Simulation summary

With r²SCAN, we obtain for Rh3Ce (Pm-3m, no. 221) an energy of formation of -0.66 eV per atom.